First-principles data

r2SCAN+rVV10 gives the band of the C-C stretch of CH bonded to two C and Hf (mixed with the bend of CH bonded to two C and Hf; the higher in wavenumber of 2 such; 4 modes per cell) at the reacting site after the step O-Hf(C5H5)2Cl* + H2O → O-Hf(C5H5)2(OH)* + HCl (earlier: HfCp2Cl2 binds at O-H and loses Cl as HCl) on α-cristobalite SiO2(101) with 4.9 single silanols per nm² (1.6 nm² cell) (remark: such values missed their lab check in r2SCAN+rVV10; the product may have lower forms) a harmonic wavenumber (intensity-weighted mean) of 1395 cm-1 and a harmonic wavenumber with D in place of H of 1368 cm-1.